Formula & Symmetry & Case & Method & Remark & Result \\
\hline
Zn$_8$SeTe$_7$ & P3m1 & -2% equibiaxial strain in (10$\bar{1}$0) & HSE06 & without LO-TO splitting & maximum zone-center phonon frequency (no LO-TO splitting) 231 cm⁻¹ \\
Y2TiNbSi2 & P-4m2 & - & PBEsol & - & average volume per atom 20.0 Å3/atom \\